Simulation summary

According to ωB97M-V/C-PCM//B3LYP-D4, the aqueous oxidation of the Si-H bond of Si(BH3⁻)(SiH3)(OH)-H (a cluster model of silicon with boron) by H2O2 (concerted oxidation with 3 additional explicit waters, etchant concentration 1 mol L⁻¹) (remark: this method missed its lab check; the change with temperature is unreliable; B3LYP-D4 and ωB97M-V disagree, so the saddle may be misplaced; probably too high, as this functional overestimates saddles with a long O-O bond) has a log10 of the per-bond transition state theory rate in s⁻¹ at 80 °C in 1 M etchant of -9.2.